Simulation summary

MgSnO3 (R32) by SevenNet-l3i5 (machine-learned potential) => volume per atom 11.7 Å3/atom
L12 NbCo3 (Pm-3m) by LDA => density of states within about 0.2 eV of the Fermi energy 1.003 states/eV per atom, mean Fermi speed 2.675 10⁵ m/s
ordered W0.5Mo0.5S1.5Se0.5 (P3m1), biaxially strained by -0.5% in the (0001) plane by PBE+D3(BJ) => a 3.167 Å, length of lattice vector c 12.28 Å, density ρ 7.080 g/cm³, mean nearest-neighbor separation 2.423 Å, smallest first-neighbour distance of tungsten 2.403 Å, maximum first-shell bond length around tungsten 2.523 Å
Bi7Br3 (C2/m) by PBEsol => volume per atom 32.9 Å3/atom